First-principles data

Ba2Sr(AsO4)2 in R-3m
functional: r2SCAN shifted to the HSE06 gap
refractive index n (λ → ∞): 1.78
ε<sub>inf</sub>: 3.18
real refractive index (589 nm): 1.80
zero-frequency electronic birefringence Δn(0): 0.015
double refraction for 589 nm light: 0.015
Abbe number V<sub>d</sub>: 55

orthorhombic Rb<sub>2</sub>NaLiO<sub>2</sub> in Ibam
functional: r2SCAN+rVV10 shifted to the HSE06 gap
refractive index n (λ → ∞): 1.76
ε<sub>inf</sub>: 3.08
real refractive index (589 nm): 1.79
zero-frequency electronic birefringence Δn(0): 0.027
double refraction for 589 nm light: 0.030
Abbe number V<sub>d</sub>: 27

RbTlAgF6 in C2
functional: r2SCAN shifted to the HSE06 gap
refractive index n (λ → ∞): 1.51
ε<sub>inf</sub>: 2.29
real refractive index (589 nm): 1.54
zero-frequency electronic birefringence Δn(0): 0.115
double refraction for 589 nm light: 0.134
Abbe number V<sub>d</sub>: 28

Cs2CeCu3F12 in #166
functional: r2SCAN shifted to the HSE06 gap
refractive index n (λ → ∞): 1.57
ε<sub>inf</sub>: 2.46
real refractive index (589 nm): 1.60
zero-frequency electronic birefringence Δn(0): 0.045
double refraction for 589 nm light: 0.035
Abbe number V<sub>d</sub>: 18

orthorhombic Sm(SeO<sub>3</sub>)Cl in Pnma
functional: r2SCAN shifted to the HSE06 gap
refractive index n (λ → ∞): 1.78
ε<sub>inf</sub>: 3.17
real refractive index (589 nm): 1.81
zero-frequency electronic birefringence Δn(0): 0.096
double refraction for 589 nm light: 0.104
Abbe number V<sub>d</sub>: 40

monoclinic Rb<sub>2</sub>NpCl<sub>2</sub>F<sub>4</sub> in C2/m
functional: r2SCAN+rVV10 shifted to the HSE06 gap
refractive index n (λ → ∞): 1.52
ε<sub>inf</sub>: 2.31
real refractive index (589 nm): 1.53
zero-frequency electronic birefringence Δn(0): 0.057
double refraction for 589 nm light: 0.062
Abbe number V<sub>d</sub>: 64

monoclinic LaVF<sub>5</sub> in C2/c
functional: r2SCAN+U shifted to the HSE06 gap
refractive index n (λ → ∞): 1.50
ε<sub>inf</sub>: 2.26
real refractive index (589 nm): 1.52
zero-frequency electronic birefringence Δn(0): 0.046
double refraction for 589 nm light: 0.056
Abbe number V<sub>d</sub>: 36

tetragonal BaTcO<sub>4</sub> in I4<sub>1</sub>/a
functional: r2SCAN shifted to the HSE06 gap
refractive index n (λ → ∞): 2.04
ε<sub>inf</sub>: 4.17
real refractive index (589 nm): 1.85
zero-frequency electronic birefringence Δn(0): 0.089
double refraction for 589 nm light: 0.222
direct-transition absorption onset at α = 1 × 10⁴ cm⁻¹: 1.86 eV